Calculations on orthorhombic ZrTe5 (zirconium pentatelluride) in Cmcm, no. 63 with DFT-r2SCAN (remark: doubtful: it includes the strain energy of another functional's geometry) yield an E_f of -0.6 eV/atom.
With rev-vdW-DF2, we obtain for rhombohedral SnPb4Se4Te in R3m, no. 160 an E_f of -0.5 eV/atom.
Calculations on tetragonal Li2HgSiSe4 in I-42m, no. 121 with DFT-r2SCAN yield an E_f of -0.8 eV/atom.
Calculations on triclinic C12H4F4At2O2 in P-1, no. 2 with r2SCAN+D4 (remark: doubtful: it includes the strain energy of another functional's geometry) yield an E_f of -0.4 eV/atom.